DFT results

wurtzite aluminium nitride (P63mc), (Ge_Al–Ca_Al) defect complex, charge -1, spin 1/2, about C1 symmetry, nucleus: Al with 4 N at 1.83 to 1.90 Å, 3.27 Å from the atom with the most spin | HSE06 (remark: this charge is never the stable one) | quadrupole coupling constant CQ(²⁷Al): -4.23 MHz | EFG asymmetry parameter η: 0.24 | spin density integrated over the atom's Voronoi cell: 0.016 electrons | local s-channel spin population (PAW-sphere projection): 0.003 electrons | l = 1 component of the spin population in the atom's PAW sphere: 0.005 electrons | d-projected spin magnetization within the atom's PAW sphere: 0.002 electrons
theta-aluminum(III) oxide, (V_O–V_O) defect complex, charge +1, spin 1/2, on the O site with 3 Al at a mean 1.83 Å and the O site with 3 Al at a mean 1.79 Å, about C1 symmetry, nucleus: Al with 2 O at 1.78 to 1.81 Å, with the most spin | r2SCAN on HSE06 geometries (remark: this charge is never the stable one; the sign means little, as η is near 1) | quadrupole coupling constant CQ(²⁷Al): 15.7 MHz